First-principles data

Formula, Space group, Theory, Result
CaCo3V4O12 (calcium cobalt vanadium oxide), "P1, triclinic", r2SCAN+U, electron effective mass at 11° from the c axis 5.5 m_e; effective mass of electrons (23° from the normal to the a–c plane) 7.8 m_e; electron effective mass at 28° from the a axis 9.6 m_e
C5H5NCl2, "P2_1/m, monoclinic", r2SCAN+rVV10, me* along b 2.5 m_e; electron effective mass at 2° from the a axis 8.4 m_e; conduction-band effective mass at 2° from the normal to the (001) plane 42 m_e